r2SCAN+rVV10 predicts that Sr$_2$BiGaTe$_5$ (space group Cmc2$_1$, #36) has a K$_0$ of 36 GPa.
r²SCAN gives monoclinic Bi$_2$O$_3$ an elastic stiffness constant C$_{46}$ of 6.6 GPa.
r²SCAN predicts that Pd$_4$Pt$_3$Cu$_2$ (space group C2/m, #12) has a volume-normalized absorption cross section of a small nanosphere in water (400–700 nm) of 15 μm²/μm³ and a volume-normalized absorption cross section of a small nanosphere in water (700–1350 nm) of 3.1 μm²/μm³.
r²SCAN gives Ca$_3$MgAl (space group Cmcm, #63) an imaginary dielectric function ε$_2$ (interband only) at 3 eV of 8.2 and an imaginary dielectric function ε$_2$ (interband only) at 5 eV of 2.1.
r²SCAN gives ZrPd$_{12}$Sn$_3$ (space group P4/mmm, #123) an imaginary dielectric function ε$_2$ (interband only) at 0.5 eV of 38, an imaginary dielectric function ε$_2$ (interband only) at 0.75 eV of 46, an imaginary dielectric function ε$_2$ (interband only) at 1 eV of 38, an imaginary dielectric function ε$_2$ (interband only) at 1.25 eV of 43, an imaginary dielectric function ε$_2$ (interband only) at 1.5 eV of 44 and an imaginary dielectric function ε$_2$ (interband only) at 2 eV of 33.
r²SCAN predicts that Ca8Rh2Au (space group Cm) has a plasma frequency ω$_p$ of 2.21 eV, a square root of the mean-square Fermi velocity of 3.25 ×10⁵ m/s, a λ × ρ$_0$ of 34.8 ×10⁻¹⁶ Ω m², a smallest principal plasma frequency of 2.01 eV, an ω$_p$,max of 2.50 eV and a resistivity × MFP along the best axis of 27.3 ×10⁻¹⁶ Ω m².
r2SCAN+rVV10 gives monoclinic CuB2C8N8 (copper(II) tetracyanidoborate) (space group C2/m) a μ_0M_s of 0.042 T.
r²SCAN predicts that Ti3ON (space group R3c) has a K$_0$ of 229 GPa.
r2SCAN+rVV10 gives Ba$_4$IrAuBr$_2$ (space group P2/m, #10) a n(Br 4p) per atom summed over filled states of 5.8 and a bromine 4p band centre (filled states only, Fermi level at zero) of -5.32 eV.
r2SCAN+U gives Cs$_3$Cd$_2$MnF$_9$ (space group P-3m1, #164) a total magnetic moment per atom of 0.00 μB per atom.
r2SCAN+rVV10 predicts that C24H32Br2N4O6 (space group P-1) has an energy separation between the two highest valence bands of 0.00 eV.
r2SCAN+U gives Ag$_2$CuNpO$_6$ (space group C2/m, #12) a density of states at the Fermi energy of 0.27 per eV per atom.
r²SCAN predicts that LaBiO$_4$ (space group P2$_1$/c, #14) has an electron effective mass along [010] of 0.58 m0, a m$_e$* (15° from [101]) of 0.60 m0 and a m$_e$* (15° from [10−1]) of 0.78 m0.
r²SCAN gives Ti$_8$AlC$_4$ (space group I4/m, #87) a n(Ti 3d) per atom summed over filled states of 2.8, a titanium 3d band centre (filled states only, Fermi level at zero) of -2.05 eV, a n(Al 3p) per atom summed over filled states of 2.7, an aluminum 3p band centre (filled states only, Fermi level at zero) of -2.15 eV, a n(C 2p) per atom summed over filled states of 3.4 and a carbon 2p band centre (filled states only, Fermi level at zero) of -3.48 eV.
r²SCAN gives CaLaCu3 (space group Cmcm) a V$_{zz}$(Ca) of -0.70 ×10²¹ V/m², an EFG asymmetry parameter η at the Ca site of 0.22, an absolute value of eQV_zz/h at the calcium nucleus of 0.690 MHz, a highest ν$_{NQR}$(Ca) of 0.147 MHz, a V$_{zz}$(La) of -1.99 ×10²¹ V/m² and an EFG asymmetry parameter η at the La site of 0.25.
r²SCAN gives LiAsF$_6$·H$_2$O (space group Imma, #74) a V$_{zz}$(Li) of -0.13 ×10²¹ V/m², an EFG asymmetry parameter η at the Li site of 0.07, an absolute value of eQV_zz/h at the lithium nucleus of 0.126 MHz, a highest ν$_{NQR}$(Li) of 0.063 MHz, a V$_{zz}$(H) of 4.00 ×10²¹ V/m² and an EFG asymmetry parameter η at the H site of 0.11.
r2SCAN+rVV10 predicts that LiTl$_2$ZnCl$_5$ (space group Cmc2$_1$, #36) has a mean net atomic charge of Li from Bader analysis of 0.91 e, a mean net atomic charge of Tl from Bader analysis of 0.74 e, a mean net atomic charge of Zn from Bader analysis of 1.17 e and a mean net atomic charge of Cl from Bader analysis of -0.71 e.
HSE06 gives NH$_4$PbI$_3$ (space group Pnma, #62) a theoretical band-gap energy of 3.13 eV.
r²SCAN gives Sc$_2$TiZn$_3$ (space group P4/mmm, #123) a mean net atomic charge of Sc from Bader analysis of 1.44 e, a mean net atomic charge of Ti from Bader analysis of 1.03 e and a mean net atomic charge of Zn from Bader analysis of -1.30 e.
r²SCAN predicts that Ca2MgAg3Ga4 (space group P-4m2) has a reflectance at a wavelength of 450 nm of 50 %, a reflectance at a wavelength of 550 nm of 69 %, a reflectance at a wavelength of 633 nm of 81 % and a reflectance at a wavelength of 650 nm of 81 %.
r²SCAN gives NbVCrFe (space group F-43m, #216) an enthalpy of formation of 0.06 eV atom⁻¹.
r2SCAN shifted to the HSE06 gap predicts that Li$_7$N$_2$At (space group R3m, #160) has a refractive index for 589 nm light polarised normal to the c axis of 2.35 and a refractive index along the c axis at 589 nm of 2.39.
HSE06 predicts that Ho$_2$(C$_2$O$_4$)(HPO$_3$)$_2$·4H$_2$O (space group P-1, #2) (remark: 4f levels left out) has a theoretical band-gap energy of 5.62 eV.
r²SCAN predicts that ZnSiF6 (space group R-3) has an electron density-of-states effective mass of 0.57 m0, a N$_c$ at room temperature of 1.1e+19 cm^-3, an effective mass (holes) of 4.9 m0, a hole DOS effective mass of 12 m0, a hole effective density of states (Nv) at room temperature of 9.8e+20 cm^-3 and an energy separation between the two highest valence bands of 0.05 eV.
r2SCAN+rVV10 shifted to the HSE06 gap gives NpGeI$_6$ (space group C2/m, #12) a refractive index n (λ → ∞) of 2.48, an optical dielectric constant of 6.17, an index of refraction n for 589 nm light of 2.86, an optical birefringence (λ → ∞) of 0.262, a Δn(589 nm) of 0.375 and a direct absorption edge (α = 1 μm⁻¹) of 1.58 eV.
r2SCAN+rVV10 gives TlBi$_2$Cl$_7$ (space group P-1, #2) a V/N of 28.5 Å^3/atom.
r²SCAN predicts that the Mössbauer signal from 121Sb nuclei in Sr$_2$Cu$_4$SnSb$_3$ (space group P-4m2, #115) has a site-averaged isomer shift δ$_{IS}$ (rel. to InSb) of 1.08 mm/s.
r2SCAN+rVV10 predicts that Bi2AlS4Br (space group C2/m) has a formation energy relative to the convex hull of 17 meV atom⁻¹, a cohesive energy E$_c$ of 3.59 eV atom⁻¹, a ρ of 5.71 g/cm³ and a spin-orbit-corrected formation energy per atom of -0.687 eV atom⁻¹.
r²SCAN predicts that LaPdAu$_{11}$ (space group C2/m, #12) has a La 5d partial density of states at the Fermi level per eV per La atom of 0.51, a La 4f partial density of states at the Fermi level per eV per La atom of 0.072, a Pd 4d partial density of states at the Fermi level per eV per Pd atom of 0.27 and an Au 5d partial density of states at the Fermi level per eV per Au atom of 0.075.
r2SCAN shifted to the HSE06 gap predicts that RbAcHgO3 (space group P21/m) has a direct absorption edge (α = 1 μm⁻¹) of 4.02 eV, a theoretical onset energy in excess of the band gap E$_g$ of 0.23 eV, a direct absorption edge (α = 10 μm⁻¹) of 4.25 eV, an absorption coefficient at 589 nm from direct transitions of 0.00 per μm and a theoretical maximum power conversion efficiency of a 0.5 μm thick solar cell from direct absorption of 0.0 %.
r²SCAN predicts that Ca2MgCu4Ge3 (space group P-4m2) has a density of states at the Fermi energy of 0.39 per eV per atom.
r²SCAN gives Zr$_3$Ru$_4$In (space group R-3m, #166) a Zr 4d partial density of states at the Fermi level per eV per Zr atom of 0.33, a Ru 4d partial density of states at the Fermi level per eV per Ru atom of 0.37, an In 5s partial density of states at the Fermi level per eV per In atom of 0.089 and an In 5p partial density of states at the Fermi level per eV per In atom of 0.30.